DFT results

- Tc [Fm-3m]: r2SCAN meta-GGA density of states within about 0.4 eV of the Fermi level 1.020 states/eV per atom, Drude plasma energy (mean over directions) 10.60 eV, resistivity times mean free path, ρλ (mean over directions) 3.546 10⁻¹⁶ Ω m²
- MnSnNP [P3m1]: DFT (PBEsol) density of states within about 0.4 eV of the Fermi level 0.511 states/eV per atom, spin polarisation near the Fermi level -22.01 %, largest spin moment on one atom 1.999 μB
- Co₂NiPdGeSi₃ [#6], m/n superlattice, m = 1, n = 1: r2SCAN meta-GGA density of states within about 0.4 eV of the Fermi level 0.294 states/eV per atom
- ordered Sn₀.₅Ge₀.₅P₀.₅As₀.₅ [#8]: r2SCAN+SOC density of states within about 0.4 eV of the Fermi level 0.239 states/eV per atom
- TiRuNiAl [#99]: DFT (PBE) density of states within about 0.4 eV of the Fermi level 0.483 states/eV per atom
- InAlNSb [#156]: DFT (PBE) density of states within about 0.4 eV of the Fermi level 0.231 states/eV per atom
- MnCoP₄ [#10]: SCAN density of states within about 0.4 eV of the Fermi level 0.161 states/eV per atom, spin polarisation near the Fermi level -40.31 %, largest spin moment on one atom 0.670 μB
- BaAs2 [P6/mmm]: DFT-LDA density of states within about 0.4 eV of the Fermi level 0.468 states/eV per atom
- NiPd [P4/mmm], 3 + 3 superlattice: revPBE density of states within about 0.4 eV of the Fermi level 1.447 states/eV per atom, spin polarisation near the Fermi level -50.18 %, largest spin moment on one atom 0.720 μB
- Heusler Co₂MnTi [#225]: RPBE density of states within about 0.4 eV of the Fermi level 0.538 states/eV per atom, spin polarisation near the Fermi level 53.91 %, largest spin moment on one atom 3.082 μB
- ordered PdGe₀.₅Si₀.₅ [#26]: DFT (PBE) density of states within about 0.4 eV of the Fermi level 0.280 states/eV per atom
- Pd₂Fe₂CoPtNi₂ [#47], m/n superlattice, m = 2, n = 2: DFT (PBE) density of states within about 0.4 eV of the Fermi level 0.890 states/eV per atom, spin polarisation near the Fermi level -57.24 %, largest spin moment on one atom 3.137 μB
- InBAl₂Sb₂AsP [#25], m/n superlattice, m = 1, n = 1: PBE+D3 density of states within about 0.4 eV of the Fermi level 0.062 states/eV per atom
- WGeSi [#63]: DFT (PBE) density of states within about 0.4 eV of the Fermi level 0.187 states/eV per atom
- EuIn2Si2 [P4mm]: DFT (PBEsol) density of states within about 0.4 eV of the Fermi level 0.696 states/eV per atom, spin polarisation near the Fermi level 72.32 %, largest spin moment on one atom 6.564 μB
- TaNbCN [#51], m/n superlattice, m = 1, n = 1: DFT (PBE) density of states within about 0.4 eV of the Fermi level 0.412 states/eV per atom
- YAlSi [Cmcm]: DFT (PBE) density of states within about 0.4 eV of the Fermi level 0.304 states/eV per atom
- TaNbC2 [Pmm2]: DFT (PBEsol) density of states within about 0.4 eV of the Fermi level 0.740 states/eV per atom
- ordered Li₂InSb₀.₅As₀.₅ [#51], m/n superlattice, m = 2, n = 2: PBE+D3 (remark: doubtful) density of states within about 0.4 eV of the Fermi level 0.312 states/eV per atom
- Zr2CS MAX phase [P63/mmc]: rSCAN density of states within about 0.4 eV of the Fermi level 0.236 states/eV per atom
- ThPSe [#129]: r2SCAN meta-GGA (remark: doubtful: the cells may differ in a second way, such as a distortion that only some of them made, so their differences needn't come from the stated change) density of states within about 0.4 eV of the Fermi level 0.256 states/eV per atom
- PdRuCo₈ [#13], m/n superlattice, m = 2, n = 2: DFT (PBEsol) density of states within about 0.4 eV of the Fermi level 1.333 states/eV per atom, spin polarisation near the Fermi level -30.91 %, largest spin moment on one atom 1.684 μB
- ordered Mo₀.₅W₀.₅B₄ [#59], m/n superlattice, m = 2, n = 2: DFT (PBEsol) density of states within about 0.4 eV of the Fermi level 0.103 states/eV per atom
- Li₂Mg₂BiAs [#25], m/n superlattice, m = 3, n = 3: r2SCAN+rVV10 density of states within about 0.4 eV of the Fermi level 0.107 states/eV per atom